{"compound": "cluster of 2 Ag atoms on adsorbate-free Si(100) in the p(2×2) buckled-dimer reconstruction", "system": "lowest total energy among the structures sampled, no cluster-surface reaction", "method": "r2SCAN+rVV10", "remark": "this method missed its lab check; may include a change of the surface itself", "binding energy per atom against isolated adatoms (positive if bound) [eV]": 0.09, "energy to detach one atom as an isolated adatom [eV]": 0.19, "energy per atom relative to the bulk metal [eV]": 0.29, "binding energy per atom against free atoms (positive if bound) [eV]": 2.88}
{"compound": "Ru_2 cluster on a 1T-HfS2 monolayer", "system": "lowest total energy among the structures sampled, no cluster-surface reaction", "method": "HSE06+D3(BJ)//r2SCAN+rVV10", "remark": "the same calculation in r2SCAN+rVV10 missed its lab check; a much lower form may have been missed; rests on an intact structure that is metastable against reacting with the surface", "binding energy per atom against isolated adatoms (positive if bound) [eV]": -0.47, "energy to detach one atom as an isolated adatom [eV]": -0.95, "binding energy per atom against free atoms (positive if bound) [eV]": 3.78}
{"compound": "a 4-atom Sn cluster on bare TiN(111), ending in Ti", "system": "lowest form found, unreacted with the surface", "method": "RPBE", "remark": "the same calculation in r2SCAN+rVV10 missed its lab check; the program warned about an electronic state; the slab's magnetism may be an artefact", "binding energy per atom against isolated adatoms (positive if bound) [eV]": 0.13, "energy to detach one atom as an isolated adatom [eV]": 0.20}
{"compound": "Mo_6 on α-cristobalite SiO2(101) with 4.9 F/nm²", "system": "lowest total energy among the structures sampled, no cluster-surface reaction", "method": "rev-vdW-DF2", "remark": "the same calculation in r2SCAN+rVV10 missed its lab check; rests on an intact structure that is metastable against reacting with the surface", "binding energy per atom against isolated adatoms (positive if bound) [eV]": 3.69, "energy to detach one atom as an isolated adatom [eV]": 4.90, "energy per atom relative to the bulk metal [eV]": 2.87, "binding energy per atom against free atoms (positive if bound) [eV]": 3.89, "energy to split into adsorbed clusters of 4 and 2 atoms [eV]": 5.20, "energy to split into adsorbed clusters of 3 and 3 atoms [eV]": 6.85}
{"compound": "adsorbed Ta3 cluster on otherwise adsorbate-free wurtzite ZnO(10-10)", "system": "lowest energy found, reactions with the surface allowed", "method": "rev-vdW-DF2", "remark": "the same calculation in r2SCAN+rVV10 missed its lab check; may include a change of the surface itself; it reacts with the surface, and a lower structure may well be missing", "binding energy per atom against isolated adatoms (positive if bound) [eV]": 0.79, "energy per atom relative to the bulk metal [eV]": -0.68, "binding energy per atom against free atoms (positive if bound) [eV]": 8.94}
{"compound": "a 3-atom Co cluster on bare WC(0001), ending in W", "system": "lowest form found, unreacted with the surface", "method": "r2SCAN+rVV10", "remark": "this method missed its lab check", "binding energy per atom against isolated adatoms (positive if bound) [eV]": 0.06, "energy to detach one atom as an isolated adatom [eV]": 0.34, "binding energy per atom against free atoms (positive if bound) [eV]": 4.50}
{"compound": "Co_6 cluster on the clean ZrN(100) surface", "system": "lowest total energy among the structures sampled, no cluster-surface reaction", "method": "RPBE", "remark": "the same calculation in r2SCAN+rVV10 missed its lab check", "binding energy per atom against isolated adatoms (positive if bound) [eV]": 0.85, "energy to detach one atom as an isolated adatom [eV]": 0.96, "energy per atom relative to the bulk metal [eV]": 1.03, "binding energy per atom against free atoms (positive if bound) [eV]": 3.32, "energy to split into adsorbed clusters of 4 and 2 atoms [eV]": 1.62, "energy to split into adsorbed clusters of 3 and 3 atoms [eV]": 2.31}
{"compound": "Ag_2 cluster on the clean MgO(100) surface", "system": "lowest total energy among the structures sampled, no cluster-surface reaction", "method": "DFT (PBEsol)", "remark": "the same calculation in r2SCAN+rVV10 missed its lab check", "binding energy per atom against isolated adatoms (positive if bound) [eV]": 0.83, "energy to detach one atom as an isolated adatom [eV]": 1.67, "energy per atom relative to the bulk metal [eV]": 1.63, "binding energy per atom against free atoms (positive if bound) [eV]": 1.46}
{"compound": "a 2-atom Ta cluster on bare β-Mo2N(001)", "system": "lowest form found, unreacted with the surface", "method": "RPBE", "remark": "the same calculation in r2SCAN+rVV10 missed its lab check; rests on an intact structure that is metastable against reacting with the surface", "binding energy per atom against isolated adatoms (positive if bound) [eV]": 0.28, "energy to detach one atom as an isolated adatom [eV]": 0.56, "energy per atom relative to the bulk metal [eV]": 1.80, "binding energy per atom against free atoms (positive if bound) [eV]": 5.68}
{"compound": "adsorbed Ti cluster of size n = 2 on Mo(110)", "system": "lowest total energy among the structures sampled, no cluster-surface reaction", "method": "r2SCAN+rVV10", "remark": "this method missed its lab check", "binding energy per atom against isolated adatoms (positive if bound) [eV]": 0.07, "energy to detach one atom as an isolated adatom [eV]": 0.13, "energy per atom relative to the bulk metal [eV]": -0.03, "binding energy per atom against free atoms (positive if bound) [eV]": 4.91}
{"compound": "a 5-atom Mg cluster on W(110)", "system": "lowest form found, unreacted with the surface", "method": "r2SCAN+rVV10", "remark": "this method missed its lab check", "binding energy per atom against isolated adatoms (positive if bound) [eV]": 0.07, "energy to detach one atom as an isolated adatom [eV]": 0.18, "energy per atom relative to the bulk metal [eV]": -0.68, "binding energy per atom against free atoms (positive if bound) [eV]": 2.50, "energy to split into adsorbed clusters of 3 and 2 atoms [eV]": 0.20}
{"compound": "a 3-atom Mn cluster on Ru(0001)", "system": "lowest form found, unreacted with the surface", "method": "DFT (PBEsol)", "remark": "the same calculation in r2SCAN+rVV10 missed its lab check", "binding energy per atom against isolated adatoms (positive if bound) [eV]": 0.15, "energy to detach one atom as an isolated adatom [eV]": 0.35, "binding energy per atom against free atoms (positive if bound) [eV]": 4.13}
{"compound": "a 3-atom Au cluster on bare tetragonal W2N(001), of the β-Mo2N type", "system": "lowest form found, unreacted with the surface", "method": "RPBE", "remark": "the same calculation in r2SCAN+rVV10 missed its lab check; the surface is metastable, as it has a lower form; the flat form isn't level", "binding energy per atom against isolated adatoms (positive if bound) [eV]": -0.21, "energy to detach one atom as an isolated adatom [eV]": 0.42, "energy per atom relative to the bulk metal [eV]": -0.44, "binding energy per atom against free atoms (positive if bound) [eV]": 2.90}
{"compound": "a 5-atom Ru cluster on bare AlN(10-10)", "system": "lowest form found, unreacted with the surface", "method": "rev-vdW-DF2", "remark": "the same calculation in r2SCAN+rVV10 missed its lab check; a larger cell may hold a lower, longer shape", "binding energy per atom against isolated adatoms (positive if bound) [eV]": 1.53, "energy to detach one atom as an isolated adatom [eV]": 2.35, "energy per atom relative to the bulk metal [eV]": 2.06, "binding energy per atom against free atoms (positive if bound) [eV]": 5.09, "energy to split into adsorbed clusters of 3 and 2 atoms [eV]": 3.06}
{"compound": "adsorbed silver cluster of 4 atoms on clean α-Al2O3(0001)", "system": "lowest total energy among the structures sampled, no cluster-surface reaction", "method": "HSE06+D3(BJ)//r2SCAN+rVV10", "remark": "the same calculation in r2SCAN+rVV10 missed its lab check; the flat form isn't level", "binding energy per atom against isolated adatoms (positive if bound) [eV]": 1.19, "binding energy per atom against free atoms (positive if bound) [eV]": 1.93, "energy to split into adsorbed clusters of 2 and 2 atoms [eV]": 0.73}
{"compound": "cluster of 4 Co atoms on a MoSe2 monolayer", "system": "lowest total energy among the structures sampled, no cluster-surface reaction", "method": "HSE06+D3(BJ)//r2SCAN+rVV10", "remark": "the same calculation in r2SCAN+rVV10 missed its lab check; rests on an intact structure that is metastable against reacting with the surface", "binding energy per atom against isolated adatoms (positive if bound) [eV]": 0.65, "binding energy per atom against free atoms (positive if bound) [eV]": 1.86, "energy to split into adsorbed clusters of 2 and 2 atoms [eV]": 1.58}
{"compound": "2-atom Co cluster on bare NiSi(010), in the setting Pnma, whose b is the shortest axis", "system": "lowest energy found, reactions with the surface allowed", "method": "r2SCAN+rVV10", "remark": "this method missed its lab check; may include a change of the surface itself; it reacts with the surface, and a lower structure may well be missing; the thin slab distorts; the surface is metastable, as it has a lower form", "binding energy per atom against isolated adatoms (positive if bound) [eV]": -0.02, "binding energy per atom against free atoms (positive if bound) [eV]": 5.01}
{"compound": "cluster of 2 Ag atoms on a WSe2 monolayer", "system": "lowest total energy among the structures sampled, no cluster-surface reaction", "method": "rev-vdW-DF2", "remark": "the same calculation in r2SCAN+rVV10 missed its lab check", "binding energy per atom against isolated adatoms (positive if bound) [eV]": 0.61, "energy to detach one atom as an isolated adatom [eV]": 1.22, "energy per atom relative to the bulk metal [eV]": 1.57, "binding energy per atom against free atoms (positive if bound) [eV]": 1.20}
{"compound": "tin cluster (n = 2) on a bare theta-phase TaN(0001) substrate with an tantalum-terminated surface", "system": "lowest total energy among the structures sampled, no cluster-surface reaction", "method": "RPBE", "remark": "the same calculation in r2SCAN+rVV10 missed its lab check; a cluster fell apart in this method", "binding energy per atom against isolated adatoms (positive if bound) [eV]": 0.14, "energy to detach one atom as an isolated adatom [eV]": 0.28, "binding energy per atom against free atoms (positive if bound) [eV]": 4.11}
{"compound": "Al_3 supported on single-layer h-BN", "system": "lowest total energy among the structures sampled, no cluster-surface reaction", "method": "rev-vdW-DF2", "remark": "the same calculation in r2SCAN+rVV10 missed its lab check", "binding energy per atom against isolated adatoms (positive if bound) [eV]": 1.08, "energy to detach one atom as an isolated adatom [eV]": 1.81, "energy per atom relative to the bulk metal [eV]": 1.95, "binding energy per atom against free atoms (positive if bound) [eV]": 1.40}
{"compound": "adsorbed Ir cluster of size n = 6 on Ag(111)", "system": "lowest total energy among the structures sampled, no cluster-surface reaction", "method": "DFT (PBEsol)", "remark": "the same calculation in r2SCAN+rVV10 missed its lab check", "binding energy per atom against isolated adatoms (positive if bound) [eV]": 2.31, "energy per atom relative to the bulk metal [eV]": 2.21, "binding energy per atom against free atoms (positive if bound) [eV]": 6.17, "energy to split into adsorbed clusters of 4 and 2 atoms [eV]": 3.80, "energy to split into adsorbed clusters of 3 and 3 atoms [eV]": 4.43}
{"compound": "adsorbed Sn cluster of size n = 4 on Ta(110)", "system": "lowest total energy among the structures sampled, no cluster-surface reaction", "method": "RPBE", "remark": "the same calculation in r2SCAN+rVV10 missed its lab check", "binding energy per atom against isolated adatoms (positive if bound) [eV]": 0.27, "energy to detach one atom as an isolated adatom [eV]": 0.48, "binding energy per atom against free atoms (positive if bound) [eV]": 3.86, "energy to split into adsorbed clusters of 2 and 2 atoms [eV]": 0.53}
{"compound": "a 5-atom Ru cluster on bare IrO2(110)", "system": "lowest form found, unreacted with the surface", "method": "RPBE", "remark": "the same calculation in r2SCAN+rVV10 missed its lab check; may include a change of the surface itself; the thin slab distorts", "binding energy per atom against isolated adatoms (positive if bound) [eV]": 1.31, "energy to detach one atom as an isolated adatom [eV]": 1.60, "energy per atom relative to the bulk metal [eV]": 1.27, "binding energy per atom against free atoms (positive if bound) [eV]": 4.70, "energy to split into adsorbed clusters of 3 and 2 atoms [eV]": 2.13}
{"compound": "Mo_3 cluster on the clean RuO2(110) surface", "system": "lowest total energy among the structures sampled, no cluster-surface reaction", "method": "DFT (PBEsol)", "remark": "the same calculation in r2SCAN+rVV10 missed its lab check; includes a change of the slab's own moment; rests on an intact structure that is metastable against reacting with the surface; the slab's magnetism may be an artefact", "binding energy per atom against isolated adatoms (positive if bound) [eV]": 0.92}
{"compound": "cluster of 2 Cu atoms on adsorbate-free Ge(100) in the p(2×2) buckled-dimer reconstruction", "system": "lowest total energy among the structures sampled, no cluster-surface reaction", "method": "DFT (PBEsol)", "remark": "the same calculation in r2SCAN+rVV10 missed its lab check; an atom lies within the surface", "binding energy per atom against isolated adatoms (positive if bound) [eV]": 0.31, "energy to detach one atom as an isolated adatom [eV]": 0.63, "energy per atom relative to the bulk metal [eV]": 0.54, "binding energy per atom against free atoms (positive if bound) [eV]": 3.54}
{"compound": "6-atom Cu cluster on β-Si3N4(0001) with 6.0 Si-H and 6.0 NH per nm²", "system": "lowest total energy among the structures sampled, no cluster-surface reaction", "method": "r2SCAN+rVV10", "remark": "this method missed its lab check; rests on an intact structure that is metastable against reacting with the surface", "binding energy per atom against isolated adatoms (positive if bound) [eV]": 1.58, "energy to detach one atom as an isolated adatom [eV]": 2.62, "energy per atom relative to the bulk metal [eV]": 1.67, "binding energy per atom against free atoms (positive if bound) [eV]": 2.47, "energy to split into adsorbed clusters of 4 and 2 atoms [eV]": 2.31, "energy to split into adsorbed clusters of 3 and 3 atoms [eV]": 3.17}